DFT results

Nb$_{5}$Ta$_{4}$ [P-3m1, No. 164], Hf atom occupying a Ta lattice site (next to 8 Nb), 1-in-16 replacement by r²SCAN -> energy of substitution 0.33 eV
Pt$_{2}$Co (100) surface [I4/mmm, No. 139], 6.7 Å slab by HSE06 (remark: doubtful) -> work function 4.60 eV
ScAcTeO$_{6}$ [P312, No. 149] by r²SCAN -> effective mass of electrons 0.54 m₀
MgRuNiAl [F-43m], (110) surface, 8.4 Å film by optB88-vdW (remark: doubtful) -> electronic density of states near the Fermi level (within about 0.2 eV) 0.740 states/eV per atom